Computed values

According to DFT-r2SCAN, intermetallic K5CuBi2 in R-3m (remark: doubtful) has a directionally averaged hole effective mass (harmonic mean) of 0.920 m₀.
According to QSGW, Sn2ZrPbO6 (tin zirconium lead oxide) in P4mm has a theoretical direct band gap of 4.192 eV.
At the DFT-PBEsol level, LaRuOsSi2 (lanthanum ruthenium osmium silicide) in I-4m2 shows a D(E) averaged from about 0.2 eV below to about 0.2 eV above E_F of 0.469 states/eV per atom, a G_VRH of 81.33 GPa, an E_VRH of 205.2 GPa, an elastic stiffness c11 of 262.5 GPa, an elastic stiffness c12 of 119.3 GPa and an elastic stiffness c13 of 89.43 GPa.
At the DFT-r2SCAN level, Zr7AlN2 (zirconium aluminum nitride) in Fm-3m shows a bulk elastic modulus of 145 GPa.
At the DFT-HSE06 level, intermetallic CaPtPd2 in P4/mmm shows a bulk elastic modulus of 119 GPa.
At the DFT-HSE06 level, CdPb2SnS4 (cadmium lead tin sulfide) in C2/m shows a theoretical VBM–CBM gap of 0.86 eV.
According to DFT-PBEsol, K2Li2SeTe in P4mm has a cell volume per atom of 26.5 Å3/atom.
At the DFT-r2SCAN level, CuInBr4 (copper indium bromide) in I-4 shows a bulk elastic modulus of 10 GPa.